Computed values

LaNiBi (P6_3/mmc, No. 194) | PET-OMat-S (machine-learned potential) | C44: 35.98 GPa | Poisson's ratio from the Hill-averaged bulk and shear moduli: 0.346 | isotropic aggregate VP: 3.391 km s⁻¹ | aggregate shear-wave velocity VS: 1.645 km s⁻¹ | elastic Debye temperature θD: 187.9 K
CsKSnF6 (P312, No. 149) | SevenNet-l3i5 (machine-learned potential) | C44: 7.75 GPa | Poisson's ratio from the Hill-averaged bulk and shear moduli: 0.308 | isotropic aggregate VP: 2.813 km s⁻¹ | aggregate shear-wave velocity VS: 1.482 km s⁻¹ | elastic Debye temperature θD: 171.0 K
Hg3Zn3SeTe5 (P3m1) | Stillinger-Weber (force field) | C44: 16.44 GPa | Poisson's ratio from the Hill-averaged bulk and shear moduli: 0.340 | isotropic aggregate VP: 3.216 km s⁻¹ | aggregate shear-wave velocity VS: 1.583 km s⁻¹ | elastic Debye temperature θD: 170.6 K
CsNa2VO4 (I-42m, No. 121) | PET-MAD-S 1.6 (machine-learned potential) | C44: 12.77 GPa | Poisson's ratio from the Hill-averaged bulk and shear moduli: 0.323 | isotropic aggregate VP: 4.388 km s⁻¹ | aggregate shear-wave velocity VS: 2.245 km s⁻¹ | elastic Debye temperature θD: 293.3 K
Sc2Rh4SnGe (P4/nmm, No. 129) | PET-OMat-S (machine-learned potential) | C44: 75.97 GPa | Poisson's ratio from the Hill-averaged bulk and shear moduli: 0.312 | isotropic aggregate VP: 5.272 km s⁻¹ | aggregate shear-wave velocity VS: 2.754 km s⁻¹ | elastic Debye temperature θD: 364.0 K
W2Ir3Ru3 (P-3m1, No. 164) | MACE-MPA-0 (machine-learned potential) | C44: 167.7 GPa | Poisson's ratio from the Hill-averaged bulk and shear moduli: 0.281 | isotropic aggregate VP: 6.046 km s⁻¹ | aggregate shear-wave velocity VS: 3.338 km s⁻¹ | elastic Debye temperature θD: 452.8 K
Cd3Hg2ZnSe6 (P3m1, No. 156) | MACE-MPA-0 (machine-learned potential) | C44: 11.65 GPa | Poisson's ratio from the Hill-averaged bulk and shear moduli: 0.351 | isotropic aggregate VP: 3.135 km s⁻¹ | aggregate shear-wave velocity VS: 1.502 km s⁻¹ | elastic Debye temperature θD: 162.9 K
TaW4MoC6 (P3m1, No. 156) | PET-MAD-S 1.6 (machine-learned potential) | C44: 28.52 GPa | Poisson's ratio from the Hill-averaged bulk and shear moduli: 0.422 | isotropic aggregate VP: 5.110 km s⁻¹ | aggregate shear-wave velocity VS: 1.872 km s⁻¹ | elastic Debye temperature θD: 269.3 K